First-principles data

| formula | system | method | integrated spin density summed over all B sites [electrons] | integrated spin density summed over all N sites [electrons] | integrated spin density summed over all O sites [electrons] |
|---|---|---|---|---|---|
| h-BN | complex formed by oxygen on the nitrogen site and oxygen on the nitrogen site, in the -1 charge state with spin 1/2, roughly C1 point symmetry, at the measured lattice | HSE06 hybrid DFT | 0.83 | 0.08 | 0.09 |